With r2SCAN, we obtain for substitutional As on the Si site at the Lomer dislocation core in Si (Fd-3m) (Burgers vector 1/2⟨110⟩, line along ⟨110⟩, glide plane (001), core structure: 5/7 ring, one defect per 15.4 Å of line) (remark: this method missed its lab check; the crystal between the cell's cores is strongly sheared) a binding energy to the dislocation (positive if they attract, charge +1) of 0.32 eV.